DFT results

compound  symmetry  method  formation energy [eV per atom]
Zr$_{2}$Ti$_{2}$SnSb  I4mm, #107  WC  -0.58
Na$_{2}$BaSiTe$_{4}$  I$\bar{4}$2m, #121  PET-OMAD-S+D3(BJ) (machine-learned potential)  -0.79